Calculated properties

- InGaZnO4 (amorphous), H atom (neighbours Zn at 1.74 Å (which has 4 O), In at 2.12 Å (4 O); nearest O at 2.25 and 2.40 Å; H at 2.13 Å) with the most spin in its sphere at an O vacancy holding two H (charge +1; as two H on metals; the missing O was bonded to 2 In, 1 Ga and 1 Zn; nearest metals In at 2.1 Å, Zn at 2.2 Å, Ga at 2.3 Å, In at 2.7 Å and Zn at 3.1 Å): LAK on r2SCAN geometries (remark: a learned potential made the glass; the structure isn't a minimum in HSE06; this form is never the stable one in HSE06) A_iso(¹H) 854 MHz, principal ¹H hyperfine coupling constant of least magnitude 851 MHz, principal ¹H hyperfine coupling constant of intermediate magnitude 853 MHz, A_max(¹H) (hyperfine principal value of largest magnitude) 858 MHz
- dissociative ionization of gas-phase LaF3 by electron impact to give LaF2⁺ + F + 2e⁻: PBE0-D3(BJ)//ωB97X-D3(BJ) (remark: not checked against measurements) thermodynamic threshold (T = 0 K) 12.20 eV
- alpha-quartz SiO2 in P3221, no. 154, Pt interstitial defect, spin state with total moment 0 μB for defect charge 0 and 1 μB for defect charge -1: DFT-r2SCAN (remark: one charge is never the lowest (negative U); one vibration describes it poorly; from an extrapolated curve; such values missed their lab check) Huang–Rhys factor on the q = -1 potential energy surface, starting from the q = 0 structure 160
- dissociative electron capture by gaseous FeH(CO)4 to form the FeH(CO)3⁻ anion and neutral CO: r2SCAN-D4//ωB97X-D3(BJ) (remark: not checked against measurements; the double hybrid and the other functionals disagree; a ground state's spin is unsure) thermodynamic threshold (T = 0 K) -0.27 eV
- 4H-SiC in P63mc, no. 186, substitutional Cl impurity at the C site, C_h site, net magnetic moment 0 μB when the charge is +1 and 1 μB when it is 0: DFT-r2SCAN (remark: the spin is unsure; a lower electronic state was found; from an extrapolated curve; such values missed their lab check) Franck–Condon relaxation energy in charge state 0 after a vertical transition from charge state +1 0.58 eV, Huang–Rhys factor on the q = 0 potential energy surface, starting from the q = +1 structure 11
- the gas-phase reaction Al(CH3CH(CH2)CH3)2F → AlF + CH3CH(CH3)CH2CH2CH(CH3)CH3: ωB97M-V//PBE0-D3(BJ) (remark: not checked against measurements) molar enthalpy of reaction at 298 K 73.4 kJ mol⁻¹
- a-Si3N4 slab terminated by NH2 (4.3 nm⁻²) and NH (4.3 nm⁻²), reaction Mo(CO)6 → MoC6O6(NH2)* (in which the surface's Si-N bond parts, with what it took from the surface in brackets) at a full inhibitor layer of 2,2,6,6-tetramethyl-3,5-heptanedione (enol) (bound by Hthd + NH2* → C11H19O2* + NH3; 1.7 per nm²), slab cell with a surface area of 1.16 nm²: r2SCAN+rVV10 (remark: not checked against measurements; from a constrained structure, not a true saddle; its edge-sharing tetrahedra may be unusually reactive; one patch of a glass that a learned potential made; the slab has a lower form) E_TS − E(separated reactants) 4.12 eV, reaction barrier from the adsorbed state 4.54 eV, ΔE_TS = E_TS(with inhibitor) − E_TS(without inhibitor), best site on each surface 3.12 eV
- gas-phase dissociation Mo(vinyl)F5⁺ (rearranged) → Mo(vinyl)F4⁺ + F: ωB97M-V//ωB97X-D3(BJ) (remark: not checked against measurements) ΔE_diss(0 K) 4.07 eV